Ni4MgNa4O10 [P1, no. 1] / HSE06 / calculated smallest valence-to-conduction band separation at the same k-point: 1.96 eV